DFT results

Calculations on PtMg₂Si₂ [P4/mbm] with DFT (r2SCAN) yield a mean Bader charge (Mg) of 1.62 e, a mean Bader charge (Pt) of -1.98 e and a mean Bader charge (Si) of -0.63 e. With DFT (r2SCAN), we obtain for AlMoIr₂ [P4/mmm] a permittivity at 633 nm (ε1) of 17 and a permittivity at 633 nm (ε2) of 38. Calculations on RhAgK₂F₆ [Fm-3m] with hybrid DFT (HSE06) yield a calculated least direct gap of 3.84 eV, a calculated band gap with spin-orbit coupling of 3.66 eV and a calculated least direct gap with spin-orbit coupling of 3.75 eV. Calculations on Hf5Co4Zn [P4/mmm] with DFT (r2SCAN) yield a largest spin moment within a sphere of 1.49 μB. With DFT (r2SCAN), we obtain for AlCu₆Y₂ [P-3m1] a colour CIELAB (L*) of 86, a colour CIELAB (a*) of -1, a colour CIELAB (b*) of 13 and a colour CIELAB (C*) of 13. With r²SCAN+rVV10, we obtain for RbNiPaSe3 [Cmcm] a mean Bader basin volume (Rb) of 26.8 Å³, a mean Bader basin volume (Ni) of 14.4 Å³, a mean Bader basin volume (Pa) of 19.7 Å³ and a mean Bader basin volume (Se) of 31.9 Å³. Calculations on PdBa₅P [P2₁/m] with r²SCAN+rVV10 yield a log moment slope with log volume of 0.02 and a hydrostatic bulk modulus of 12.2 GPa. Calculations on AuBiTe [P3m1] with hybrid DFT (HSE06) yield a calculated band gap of 0.00 eV. Calculations on Rh₂SmGe₂ [I4/mmm] with DFT (r2SCAN) yield a nearest neighbours (Rh–Ge) of 2.45 Å and a nearest neighbours (Sm–Ge) of 3.19 Å. Calculations on ZnRuHfSc [P4mm] with DFT (r2SCAN) yield a quadrupole coupling size (Hf) of 227 MHz, a highest NQR line (Hf) of 48.6 MHz, a field gradient Vzz (Ru) of 1.98 ×10²¹ V/m², a field gradient's asymmetry (Ru) of 0.00, a quadrupole coupling size (Ru) of 22.0 MHz and a highest NQR line (Ru) of 6.61 MHz. With DFT (r2SCAN), we obtain for In₂AuAg₈ [C2/m] a resistivity times mean free path along worst axis of 12.3 ×10⁻¹⁶ Ω m². With r²SCAN+U, we obtain for PdMgCuF₆ [P4₂nm] a calculated band gap of 1.59 eV.